Compound, Symmetry, System, Functional, Remark, Result
cubic GaP, -, "Mo(Ga) defect, each chemical potential set to the energy per atom of the pure element", hybrid DFT (HSE06), a hybrid suits this metal reservoir poorly; not checked against measurements, formation energy (EF = Eg/2) 2.40 eV; defect charge state q (EF at midgap) 0.00 e; formation energy in the +1 charge state with the Fermi level at the valence band maximum 1.51 eV; formation energy in the 0 charge state with the Fermi level at the valence band maximum 2.40 eV; formation energy in the -1 charge state with the Fermi level at the valence band maximum 3.84 eV
nitrogen vacancy with added oxygen near the interface between Si3N4 and (001) silicon, -, 0.1 Å on the silicon side of interface no. 1, DFT (r2SCAN), one site in one model; not checked against measurements, "passivation reaction energy referenced to molecular O2 (EF at Si mid-gap, negative = exothermic) -5.47 eV; passivation reaction energy (negative if exothermic) from H2O, releasing H2 (Fermi level at mid-gap of Si) -2.98 eV"
amorphous Ga2O3 (a-Ga2O3), -, "Ga atom (neighbours O at 1.86, 1.86 and 1.92 Å; nearest metal Ga at 2.76 Å; 2.95 Å from the defect) with the most spin in its sphere at an O vacancy holding one H (charge 0; as H on metal; the missing O was bonded to 3 Ga; nearest metals Ga at 1.9 Å, Ga at 2.0 Å, Ga at 3.0 Å, Ga at 3.0 Å and Ga at 3.0 Å)", HSE06 on r2SCAN geometries, not checked against measurements; a learned potential made the glass; this method's Ga and In couplings were 30 to 70% too small in two measured radicals; the isotropic part lacks core polarization; this form is never the stable one in HSE06, Ga-69 isotropic HFCC 3527 MHz; gallium-69 principal hyperfine value of least magnitude 3449 MHz; ⁶⁹Ga hyperfine principal value (intermediate in magnitude) 3453 MHz; principal ⁶⁹Ga HFCC (largest in magnitude) 3678 MHz
SiHCl2 on the Si-terminated (111) surface of CoSi2, -, -, rev-vdW-DF2, -, sum of net atomic Bader charges over the adsorbate -0.13 e; change in work function due to adsorption of one adsorbate per 1.12 nm² 0.44 eV; highest unscaled harmonic adsorbate frequency ω_max 2105 cm⁻¹
gas-phase electron-impact dissociative ionization AlFBr + e⁻ → Br⁺ + AlF + 2e⁻, -, -, B2GP-PLYP-D3(BJ)//ωB97X-D3(BJ), not checked against measurements, minimum energy thermochemically required for the reaction at 0 K 13.91 eV
F + Mg system (two neutral atoms in free space), -, "lowest-energy state found, with respect to the isolated atoms", scalar-relativistic LDA, not checked against measurements, pair potential V(r) at r = 0.9 Å 43.94 eV; pair potential V(r) at r = 1 Å 24.64 eV; pair potential V(r) at r = 1.1 Å 11.94 eV; pair potential V(r) at r = 1.2 Å 4.202 eV; pair potential V(r) at r = 1.3 Å -0.365 eV; pair potential V(r) at r = 1.4 Å -2.979 eV
pristine Cu(111) against a methylated amorphous SiO2 model of SiOCH bearing 2.8 Si-CH3 and 1.4 OH groups per nm², -, "initial uptake of RuO4 after the inhibitor bis(dimethylamino)dimethylsilane (100 Pa; a full layer wherever it stays), partial pressure of the precursor: 10 Pa", transition-state theory on r2SCAN+rVV10 (no better than guessing on published processes), "this method missed its lab check on sticking probabilities; first steps on ideal surfaces, not a film's selectivity; one patch of a glass that a learned potential made; the slab may have a lower form; this approach missed its lab check on selectivity; uptake on Cu(111) may be too high; uptake on SiOCH may be too low", log10 of the Cu(111)/SiOCH uptake rate ratio at 150 °C 1.0
amorphous Al2O3 surface bearing 7.2 OH groups per nm², -, "reaction Mo(CO)6 → Mo(CO)5* + CO at a full inhibitor layer of bis(dimethylamino)dimethylsilane (bound by SiMe2(NMe2)2 + H* → SiC4H12N* + C2H7N; 1.8 per nm²), surface cell area 1.11 nm²", rev-vdW-DF2//r2SCAN+rVV10, not checked against measurements; one patch of a glass that a learned potential made; the slab has a lower form, apparent activation energy relative to the separated reactants 1.19 eV; activation barrier from the adsorbed state 1.62 eV; E(adsorbed products) − E(separated reactants) 0.63 eV; E(separated products) − E(separated reactants) 0.84 eV
a free-standing (111) film of 5 cation layers cut from polar orthorhombic (Pca21) Hf0.5Zr0.5O2, -, "polar axis c, Hf and Zr in alternate planes, 1×2 cell, with 1 × (O²⁻ added on the positive face and O²⁻ taken off on the negative face) per 91 Å² cell", r2SCAN+rVV10, not checked against measurements, "surface stress σs parallel to the 7.14 Å side of the cell (+ tensile, − compressive) 4.13 N/m; surface stress component perpendicular to the 7.14 Å axis (positive in tension) 3.75 N/m; magnitude of the surface stress fxy (x along the 7.14 Å cell edge) 0.72 N/m"
amorphous oxide with a metal composition of In:Ga:Zn = 5:1:3, -, "10 O atoms (those within 4 Å of the defect) at an O vacancy (charge 0; the missing O was bonded to 2 In and 2 Zn; nearest metals In at 1.4 Å, Zn at 1.8 Å, Zn at 2.6 Å, In at 2.6 Å and Zn at 3.1 Å)", DFT (r2SCAN), not checked against measurements; a learned potential made the glass, "mean O 1s ΔBE (initial state, same atoms, defective minus defect-free) 0.12 eV"
the reaction N2* → 2 N* on Ir(111) precovered with 3.9 NH per nm², -, 1.03 nm² cell, rev-vdW-DF2, "the barrier may be far too high, as the path may not begin at the reactant's lowest pose; counts from the reactant's rearranged layer; the top may be too high, as its layer is in a higher form than the reactant's; the search may have missed a lower arrangement of the layer", "dTS(N–N) of the breaking bond 1.80 Å; absolute value of the transition-state imaginary frequency, frozen slab 589 cm⁻¹; net adsorbate charge at the transition state from Bader analysis -1.10 e; ZPE difference between transition state and initial state -0.08 eV"
a Ga vacancy with added H near the interface of amorphous Al2O3 on amorphous InGa3Zn2O8, -, 2.2 Å into the amorphous InGa3Zn2O8 from interface 1, DFT (r2SCAN), one site in one model; the defect moves or rebonds away from this site; not checked against measurements, "energy required to remove the H atom to a free neutral atom at fixed defect charge -2 4.71 eV; E_bind of H (isolated-atom reference, positive = stable against loss of the atom), EF at mid-gap of amorphous InGa3Zn2O8 4.54 eV; binding energy of H relative to a free H atom (positive if bound), Fermi level at the CBM of amorphous InGa3Zn2O8 3.69 eV"
amorphous oxide with a metal composition of In:Ga:Zn = 3:1:2, -, "O atom (bonded to 2 In and 1 Ga; to 1 In, 1 Ga and 1 Zn without the defect; 3.98 Å from the defect) at an O vacancy holding one H (charge -1; as H on metal; the missing O was bonded to 1 In, 1 Ga and 2 Zn; nearest metals Zn at 1.9 Å, Ga at 1.9 Å, Zn at 2.4 Å, In at 3.2 Å and Ga at 3.4 Å)", HSE06 on r2SCAN geometries, "such values missed their lab check; a learned potential made the glass; it may ionize in a larger cell; metals trap two of the electrons, and in HSE06 such forms are almost never as stable as charge +1", ¹⁷O NMR quadrupolar coupling parameter C_Q 5.18 MHz
ScRe2O6, P21/c, "r²SCAN geometry, b < c < a setting", LAK + Boltzmann transport with a constant mean free path, the same calculation in r2SCAN missed its lab check; so anisotropic that a polycrystal's value can lie far from the mean, "ordinary Hall coefficient R0 in the weak-field limit at 295 K, averaged over directions (negative for electron-like carriers) -4.74 ×10⁻¹⁰ m³/C"
chromium-doped tetragonal Hf0.5Zr0.5O2 (space group P42/nmc) with Cr on 18.8% of its cation sites and compensating vacancies on 4.69% of its O sites, -, "cell and ions relaxed to zero stress, single Hf13Zr13Cr6O61 SQS cell", hybrid DFT (HSE06), "not checked against measurements; the tetragonal cell is distorted, and is tetragonal only on average", smallest of the three pseudocubic lattice parameters 5.045 Å; intermediate pseudocubic lattice parameter 5.053 Å; longest pseudocubic lattice parameter 5.187 Å
MoOCp adsorbed on Mo(321), -, -, rev-vdW-DF2, -, sum of net atomic Bader charges over the adsorbate -1.84 e; change in work function due to adsorption of one adsorbate per 1.11 nm² -0.40 eV; highest unscaled harmonic adsorbate frequency ω_max 3037 cm⁻¹